{"formula": "Bi6 S5 Se1 Te3", "sg": "Cm, no. 8", "xc": "HSE06+D3", "energy of mixing from Bi2Se2Te and Bi2S2Te in the R-3m structure [meV/atom]": 0.488}